Simulation summary

Formula & Space group & Functional & ΔEf [eV/atom] \\
\hline
YAu3 & Pmmn, orthorhombic & PBE & -0.7 \\